Calculated properties

When a regular O atom near the interface of amorphous Al2O3 on ZnO(11-20) (1.3 Å into the amorphous Al2O3 from interface 2, total charge +1, reaction: O-H → H on another O, sought towards the channel's middle) is calculated with HSE06 + transition-state theory with a kT/h prefactor (remark: one path at one site in one model; not checked against measurements), the decadic logarithm of the ZPVE-corrected rate constant of the reverse reaction in s⁻¹ at 125 °C is 7.9 and the decadic logarithm of the ZPVE-corrected rate constant of the reverse reaction in s⁻¹ at 400 °C is 10.2.

When a Ge•(O₂Ge) dangling bond near the Ge(001)/GeO2 boundary in interface model 2 (1.1 Å into the amorphous GeO2 from interface 1, total charge 0, reaction: Ge• + HF → Ge-F + H) is calculated with r2SCAN+rVV10 + transition-state theory with a kT/h prefactor (remark: one path at one site in one model; a route with other bond changes is lower; an end point may not be fully relaxed; more than one step, with one saddle converged; not checked against measurements), the decadic logarithm of the ZPVE-corrected rate constant of the reverse reaction in s⁻¹ at 125 °C is 5.1 and the decadic logarithm of the ZPVE-corrected rate constant of the reverse reaction in s⁻¹ at 400 °C is 8.5.

We ran HISS + transition-state theory with a kT/h prefactor on a Si dangling bond (backed by three Si, a model of the Pb1 centre) near the interface of Si4O5N2 on Si(001) (1.0 Å into the Si from interface 2, total charge +1, reaction: Si-H → bare Si + H in a nearby bond) (remark: one path at one site in one model; the products have a lower arrangement; the same calculation in HSE06 missed its lab check) and found that its decadic logarithm of the ZPVE-corrected rate constant of the reverse reaction in s⁻¹ at 125 °C is 9.5 and its decadic logarithm of the ZPVE-corrected rate constant of the reverse reaction in s⁻¹ at 400 °C is 11.1.

We ran r2SCAN + transition-state theory with a kT/h prefactor on a dangling bond on a Si atom with two Si-Ge bonds and one Si-O bond near the interface of a HfO2/SiO2 gate stack on Si0.75Ge0.25(001) pseudomorphically strained to Si (0.4 Å into the Si0.75Ge0.25 from interface 4, the lower (001) face of Si0.75Ge0.25 against SiO2, total charge -1, reaction: Si-H + H in a bond of the channel → bare Si + H2) (remark: one path at one site in one model; the bonds that change differ from those named; an end point may not be fully relaxed; the products have a lower arrangement; the same calculation in HSE06 missed its lab check) and found that its decadic logarithm of the ZPVE-corrected rate constant of the reverse reaction in s⁻¹ at 125 °C is 6.7 and its decadic logarithm of the ZPVE-corrected rate constant of the reverse reaction in s⁻¹ at 400 °C is 9.4.